DFT results

We ran r2SCAN+rVV10 on a slab model of the orthorhombic Pca21 Hf0.5Zr0.5O2 (111) surface (free-standing, 5 cation layers) (polar c axis, alternating Hf and Zr planes, 4 O adsorbed as peroxide on each surface per 45 Å² cell) (remark: not checked against measurements; includes the effect of the field from its faces' net charge) and found that its excess stress per surface in the direction of the 7.14 Å cell edge (positive values tensile) is -1.03 N/m, its excess stress per surface transverse to the 7.14 Å cell edge (positive values tensile) is -0.70 N/m and its magnitude of the excess shear force per unit length per face along the 7.14 Å cell edge is 0.80 N/m.